Simulation summary

Within r2SCAN, an interstitial hydrogen atom neighboring oxygen-site fluorine in anatase (titanium dioxide) (charge +2, C1 but nearly Cs symmetry, local vibrational mode: the highest of 2, mainly a stretch of O-H) (remark: the defect's name may not fit its relaxed structure) is found to have a fraction of the mode's kinetic energy localized on the defect's H atom of 0.94, a normalized kinetic energy distribution (KED) weight in the mode for a neighboring O atom 0.98 Å away from the defect's H of 0.06 and a polar angle θ of the displacement relative to c (defect H) of 84 °. Within r2SCAN, Ti on Si's site next to interstitial H in 4H-SiC [P63mc] (4H polytype, charge +1, Cs symmetry, local vibrational mode: the 2nd highest of 2, in a phonon gap) is found to have a kinetic energy distribution (KED) fraction for one carbon atom 1.08 Å from the defect's hydrogen of 0.35, a fraction of the mode's kinetic energy localized on the defect's H atom of 0.22, a fractional contribution to the mode kinetic energy from a Si atom in the neighbourhood of the defect of 0.07 and a polar angle θ of the displacement relative to c (defect H) of 68 °. Within r2SCAN, silicon-site carbon neighboring silicon-site boron in beta-silicon nitride [P63/m, hexagonal] (charge 0, C1 symmetry, local vibrational mode: the 4th highest of 5, in a phonon gap) (remark: may lie within the host's longitudinal optical band) is found to have a normalized kinetic energy distribution (KED) weight in the mode for a neighboring N atom 1.42 Å away from the defect's C of 0.17, a fraction of the mode's kinetic energy localized on the defect's B atom of 0.13, a normalized kinetic energy distribution (KED) weight in the mode for a neighboring N atom 1.44 Å away from the defect's C of 0.08, a normalized kinetic energy distribution (KED) weight in the mode for a neighboring N atom 1.56 Å away from the defect's B of 0.07, a normalized kinetic energy distribution (KED) weight in the mode for a neighboring N atom 1.34 Å away from the defect's C of 0.06 and a normalized kinetic energy distribution (KED) weight in the mode for a neighboring N atom 1.57 Å away from the defect's B of 0.06. An oxygen interstitial neighboring gallium-site silicon in InGaZnO4 (IGZO) [P2/m, monoclinic] (Ga and Zn ordered in rows, charge +1, C1 but nearly Cs symmetry, local vibrational mode: the 3rd highest of 4) was studied in r2SCAN, where its fraction of the mode's kinetic energy localized on the defect's Si atom equals 0.39, its normalized kinetic energy distribution (KED) weight in the mode for a neighboring O atom 1.69 Å away from the defect's Si equals 0.25 and its normalized kinetic energy distribution (KED) weight in the mode for a neighboring O atom 1.71 Å away from the defect's Si equals 0.23. An interstitial hydrogen atom neighboring zinc-site magnesium in ZnO (zinc oxide) (charge +1, Cs symmetry, local vibrational mode: the 3rd highest of 7 found about its light atoms, a bend or wag of H across its bond to O) was studied in r2SCAN, where its fraction of the mode's kinetic energy localized on the defect's H atom equals 0.72, its normalized kinetic energy distribution (KED) weight in the mode for a neighboring O atom 0.97 Å away from the defect's H equals 0.09, its fractional contribution to the mode kinetic energy from an O atom in the neighbourhood of the defect equals 0.02 and its polar angle θ of the displacement relative to c (defect H) equals 90 °. Oxygen-site nitrogen neighboring aluminum-site germanium in α-aluminum oxide (charge 0, C1 symmetry, local vibrational mode: the only one) was studied in r2SCAN, where its fraction of the mode's kinetic energy localized on the defect's N atom equals 0.81, its kinetic energy distribution (KED) fraction for one germanium atom 1.79 Å from the defect's nitrogen equals 0.03, its normalized kinetic energy distribution (KED) weight in the mode for a neighboring Al atom 1.85 Å away from the defect's N equals 0.03 and its polar angle θ of the displacement relative to c (defect N) equals 52 °. Si on Hf's site next to interstitial N in monoclinic HfO2 [P21/c] (charge +2, C1 symmetry, local vibrational mode: the highest of 4) was studied in r2SCAN, where its fraction of the mode's kinetic energy localized on the defect's N atom equals 0.64, its normalized kinetic energy distribution (KED) weight in the mode for a neighboring O atom 1.31 Å away from the defect's N equals 0.21, its normalized kinetic energy distribution (KED) weight in the mode for a neighboring O atom 1.32 Å away from the defect's N equals 0.12 and its fraction of the mode's kinetic energy localized on the defect's Si atom equals 0.03. An interstitial oxygen atom in Ge (germanium) (at the measured lattice, charge 0, C1 but nearly C2 symmetry, local vibrational mode: the 2nd highest of 2) was studied in r2SCAN, where its fraction of the mode's kinetic energy localized on the defect's O atom equals 0.54, its mode KE fraction on one Ge at 1.77 Å from defect O (higher of 2 values) equals 0.23, its fraction of the mode's kinetic energy on a Ge atom 1.77 Å from the defect's O atom (smaller fraction of 2 such atoms) equals 0.23 and its vibration angle of the defect's O atom from a ⟨110⟩ direction equals 3 °. An interstitial nitrogen atom neighboring an interstitial carbon atom in Si (silicon) (charge 0, Cs symmetry, local vibrational mode: the 4th highest of 6, shared by the defect's N and C) was studied in r2SCAN, where its fraction of the mode's kinetic energy localized on the defect's N atom equals 0.38, its fraction of the mode's kinetic energy localized on the defect's C atom equals 0.34, its kinetic energy distribution (KED) fraction for one silicon atom 1.74 Å from the defect's nitrogen equals 0.14, its kinetic energy distribution (KED) fraction for one silicon atom 1.77 Å from the defect's nitrogen equals 0.12 and its vibration angle of the defect's N atom from a ⟨100⟩ direction equals 24 °. An interstitial hydrogen atom neighboring nitrogen-site oxygen in GaN (gallium nitride) (charge 0, Cs symmetry, local vibrational mode: the 3rd highest of 4) was studied in r2SCAN, where its fraction of the mode's kinetic energy localized on the defect's H atom equals 0.91 and its polar angle θ of the displacement relative to c (defect H) equals 26 °. Within r2SCAN, an interstitial hydrogen atom neighboring silicon-site phosphorus in zinc-blende Si0.5Ge0.5 [F-43m, cubic] (an ordered alloy, charge 0, C3v symmetry, local vibrational mode: the 2nd highest of 2, a bend or wag of H across its bond to P, 2-fold degenerate) (remark: may depend on the cell's size and k-points) is found to have a fraction of the mode's kinetic energy localized on the defect's H atom of 0.98. Within r2SCAN, an interstitial hydrogen atom neighboring oxygen-site carbon in monoclinic gallium(III) oxide (charge +3, at a 3-fold site of O, C1 but nearly Cs symmetry, local vibrational mode: the 4th highest of 5) is found to have a fraction of the mode's kinetic energy localized on the defect's C atom of 0.64, a normalized kinetic energy distribution (KED) weight in the mode for a neighboring O atom 1.45 Å away from the defect's C of 0.17 and a normalized kinetic energy distribution (KED) weight in the mode for a neighboring O atom 1.46 Å away from the defect's C of 0.16.